Calculated properties

| formula | space group | functional | result |
|---|---|---|---|
| ThBr3Cl | C2/m | r²SCAN+rVV10 | electron mass within layers 9.9 m_e; electron density of states mass 4.0 m_e; effective density of conduction states at 300 K 2e+20 per cm³; distance to the next conduction band 0.09 eV; hole mass 1.5 m_e; hole mass within layers 1.1 m_e |
| TeO3 | C2/m | r²SCAN+rVV10 | electron mass within layers 0.41 m_e; electron density of states mass 0.46 m_e; effective density of conduction states at 300 K 7.9e+18 per cm³; distance to the next conduction band 2.81 eV; hole mass 3.8 m_e; hole mass within layers 5.0 m_e |
| CuC2S2O6F6 | P-1 | r²SCAN+rVV10 | electron mass within layers 31 m_e; electron density of states mass 19 m_e; effective density of conduction states at 300 K 2.1e+21 per cm³; distance to the next conduction band of its spin 4.81 eV; hole mass 8.7 m_e; hole mass within layers 5.8 m_e |
| CuMoTeO6 | P21212 | r²SCAN+rVV10 | electron mass within layers 4.7 m_e; electron density of states mass 7.2 m_e; effective density of conduction states at 300 K 4.9e+20 per cm³; distance to the next conduction band of its spin 0.00 eV; distance to the conduction bottom of the other spin 1.14 eV; hole mass 5.2 m_e |
| LiPd(IO3)4 | P-1 | r²SCAN+rVV10 | electron mass within layers 3.4 m_e; electron density of states mass 4.0 m_e; effective density of conduction states at 300 K 2e+20 per cm³; distance to the next conduction band of its spin 0.10 eV; hole mass 34 m_e; hole mass within layers 26 m_e |
| HfTeS4 | C2/m | r²SCAN+rVV10 | electron mass within layers 0.28 m_e; electron density of states mass 0.86 m_e; effective density of conduction states at 300 K 2e+19 per cm³; distance to the next conduction band 0.22 eV; hole mass 0.32 m_e; hole mass within layers 0.24 m_e |
| C28H32Cl2MnN8O2 | P-1 | r²SCAN+rVV10 | electron mass within layers 5.9 m_e; electron density of states mass 3.1 m_e; effective density of conduction states at 300 K 1.4e+20 per cm³; distance to the next conduction band of its spin 0.13 eV; distance to the conduction bottom of the other spin 0.02 eV; hole density of states mass 12 m_e |
| CaH3SBr3 | Cm | r²SCAN+rVV10 | electron mass within layers 1.1 m_e; electron density of states mass 1.7 m_e; effective density of conduction states at 300 K 5.3e+19 per cm³; distance to the next conduction band 0.21 eV; hole mass 6.0 m_e; hole mass within layers 6.5 m_e |
| Ca3Cu2Br8 | C2/m | r²SCAN+rVV10 | electron mass within layers 0.50 m_e; electron density of states mass 0.55 m_e; effective density of conduction states at 300 K 1e+19 per cm³; distance to the next conduction band 0.72 eV; hole mass 22 m_e; hole mass within layers 21 m_e |
| LiBr·H2O | Pmma | r²SCAN+rVV10 | electron mass within layers 0.45 m_e; electron density of states mass 0.40 m_e; effective density of conduction states at 300 K 6.4e+18 per cm³; distance to the next conduction band 0.60 eV; hole mass 1.7 m_e; hole mass within layers 1.9 m_e |
| CrOF | Pmmn | r²SCAN+U+rVV10 | electron mass within layers 1.1 m_e; electron density of states mass 3.8 m_e; effective density of conduction states at 300 K 1.9e+20 per cm³; distance to the next conduction band of its spin 0.14 eV; hole mass 1.6 m_e; hole mass within layers 1.0 m_e |
| FeH2Cl2 | Cccm | r²SCAN+U+rVV10 | electron mass within layers 31 m_e; electron density of states mass 18 m_e; effective density of conduction states at 300 K 1.9e+21 per cm³; distance to the next conduction band of its spin 0.00 eV; hole mass 5.1 m_e; hole mass within layers 5.0 m_e |
| Cr2O2BrF | Pmm2 | r²SCAN+U+rVV10 | electron mass within layers 1.5 m_e; electron density of states mass 2.5 m_e; effective density of conduction states at 300 K 1e+20 per cm³; distance to the next conduction band of its spin 0.08 eV; distance to the conduction bottom of the other spin 0.87 eV; hole mass 1.4 m_e |
| RhTeI | C2/m | r²SCAN+rVV10 | electron mass within layers 0.35 m_e; electron density of states mass 1.1 m_e; effective density of conduction states at 300 K 2.8e+19 per cm³; distance to the next conduction band 0.26 eV; hole mass 1.3 m_e; hole mass within layers 1.2 m_e |
| C3H2CuN7 | P21/c | r²SCAN+rVV10 | electron mass within layers 11 m_e; electron density of states mass 7.2 m_e; effective density of conduction states at 300 K 4.9e+20 per cm³; distance to the next conduction band 0.00 eV; hole mass 16 m_e; hole mass within layers 11 m_e |
| SnGe3S4 | Pm | r²SCAN+rVV10 | electron mass within layers 0.78 m_e; electron density of states mass 1.6 m_e; effective density of conduction states at 300 K 4.9e+19 per cm³; distance to the next conduction band 0.23 eV; hole mass 0.90 m_e; hole mass within layers 0.73 m_e |
| HgCd2Cl6 | C2/m | r²SCAN+rVV10 | electron mass within layers 0.47 m_e; electron density of states mass 0.46 m_e; effective density of conduction states at 300 K 7.9e+18 per cm³; distance to the next conduction band 1.40 eV; hole mass 1.7 m_e; hole mass within layers 1.7 m_e |
| NaTiI4 | P2/m | r²SCAN+U+rVV10 | electron mass within layers 8.5 m_e; electron density of states mass 8.0 m_e; effective density of conduction states at 300 K 5.7e+20 per cm³; distance to the next conduction band of its spin 0.00 eV; distance to the conduction bottom of the other spin 0.64 eV; hole mass 2.8 m_e |
| TeSe3O | P1 | r²SCAN+rVV10 | electron mass within layers 2.1 m_e; electron density of states mass 3.5 m_e; effective density of conduction states at 300 K 1.7e+20 per cm³; distance to the next conduction band 0.50 eV; hole mass 1.6 m_e; hole mass within layers 1.6 m_e |
| LiNbI6 | C2/m | r²SCAN+rVV10 | electron mass within layers 1.1 m_e; electron density of states mass 1.8 m_e; effective density of conduction states at 300 K 6.3e+19 per cm³; distance to the next conduction band 0.13 eV; hole mass 0.76 m_e; hole mass within layers 0.51 m_e |
| TlSO2Br | Pmmn | r²SCAN+rVV10 | electron mass within layers 0.64 m_e; electron density of states mass 3.4 m_e; effective density of conduction states at 300 K 1.6e+20 per cm³; distance to the next conduction band 0.00 eV; hole mass 0.65 m_e; hole mass within layers 0.51 m_e |
| TiV2Cl6 | C2/m | r²SCAN+U+rVV10 | electron mass within layers 23 m_e; electron density of states mass 14 m_e; effective density of conduction states at 300 K 1.3e+21 per cm³; distance to the next conduction band of its spin 0.39 eV; hole mass 19 m_e; hole mass within layers 13 m_e |
| KLiPbS2 | C2/m | r²SCAN+rVV10 | electron mass within layers 0.29 m_e; electron density of states mass 0.39 m_e; effective density of conduction states at 300 K 6e+18 per cm³; distance to the next conduction band 0.91 eV; hole mass 2.4 m_e; hole mass within layers 2.8 m_e |
| GaTeF | Pnnm | r²SCAN+rVV10 | electron mass within layers 0.30 m_e; electron density of states mass 1.3 m_e; effective density of conduction states at 300 K 3.5e+19 per cm³; distance to the next conduction band 0.00 eV; hole mass 0.93 m_e; hole mass within layers 0.99 m_e |
| In2HfF6 | C2/m | r²SCAN+rVV10 | electron mass within layers 1.5 m_e; electron density of states mass 3.7 m_e; effective density of conduction states at 300 K 1.8e+20 per cm³; distance to the next conduction band 0.59 eV; hole mass 1.1 m_e; hole mass within layers 1.3 m_e |
| MgV6O5F19 | P1 | r²SCAN+U+rVV10 | electron mass within layers 20 m_e; electron density of states mass 16 m_e; effective density of conduction states at 300 K 1.7e+21 per cm³; distance to the next conduction band of its spin 0.02 eV; hole density of states mass 17 m_e; effective density of valence states at 300 K 1.8e+21 per cm³ |
| MoO3 | Cmcm | r²SCAN+rVV10 | electron mass within layers 0.19 m_e; electron density of states mass 0.96 m_e; effective density of conduction states at 300 K 2.3e+19 per cm³; distance to the next conduction band 0.12 eV; hole mass 1.7 m_e; hole mass within layers 1.1 m_e |
| KBr·H2O | Pmma | r²SCAN+rVV10 | electron mass within layers 0.47 m_e; electron density of states mass 0.45 m_e; effective density of conduction states at 300 K 7.6e+18 per cm³; distance to the next conduction band 1.61 eV; hole mass 4.7 m_e; hole mass within layers 4.1 m_e |
| UGeSe4 | P2/m | r²SCAN+rVV10 | electron mass within layers 2.9 m_e; electron density of states mass 14 m_e; effective density of conduction states at 300 K 1.3e+21 per cm³; distance to the next conduction band 0.00 eV; hole mass 1.3 m_e; hole mass within layers 0.94 m_e |
| MgTe | Cmcm | r²SCAN+rVV10 | electron mass within layers 0.35 m_e; electron density of states mass 0.75 m_e; effective density of conduction states at 300 K 1.6e+19 per cm³; distance to the next conduction band 0.10 eV; hole mass 0.85 m_e; hole mass within layers 1.3 m_e |
| BiSe2 | C2/m | r²SCAN+rVV10 | electron mass within layers 0.25 m_e; electron density of states mass 1.0 m_e; effective density of conduction states at 300 K 2.6e+19 per cm³; distance to the next conduction band 0.11 eV; hole mass 0.29 m_e; hole mass within layers 0.20 m_e |
| Cd5GeBr12 | C2/m | r²SCAN+rVV10 | electron mass within layers 0.39 m_e; electron density of states mass 0.41 m_e; effective density of conduction states at 300 K 6.6e+18 per cm³; distance to the next conduction band 0.67 eV; hole mass 3.5 m_e; hole mass within layers 3.2 m_e |